Calculated properties

Compound & Space group & Case & Method & Result \\
\hline
monoclinic ordered Mg0.375Cd0.125Zn0.5O & Pm & +2.4% isotropic strain within the (001) plane & r²SCAN & longest distance from Cd to its first shell of neighbours 2.245 Å; strain normal to the (001) plane -2.671 % \\
HfZr2O6 & C2 & -1.2% uniaxial strain along [100] & PBEsol & lattice constant a 10.54 Å; lattice constant b 6.211 Å; lattice constant c 6.811 Å; density 3.404 g/cm³; mean distance to the nearest neighbour 1.944 Å; shortest distance from O to its first shell of neighbours 1.935 Å \\